{"formula": "rutile F2Ni", "sg": "P4_2/mnm, no. 136", "case": "indium substitutional on nickel, on 1 of 8 sublattice sites", "xc": "r2SCAN", "substitution energy [eV]": 0.67}
{"formula": "1T-PtTe2", "case": "tin substitutional on tellurium, on 1 of 18 sublattice sites", "xc": "r2SCAN+D3(BJ)-ATM", "substitution energy [eV]": -0.22}
{"formula": "Ga2In5Sn4", "sg": "C2/m, no. 12", "case": "germanium substitutional on tin (8-fold site), on 1 of 12 sublattice sites", "xc": "WC", "remark": "doubtful: it includes the strain energy of another functional's geometry", "substitution energy [eV]": 0.37}
{"formula": "Z-phase CrNNb", "case": "boron substitutional on nitrogen, on 1 of 8 sublattice sites", "xc": "vdW-DF3-opt1", "remark": "doubtful: it includes the strain energy of another functional's geometry", "substitution energy [eV]": 2.42}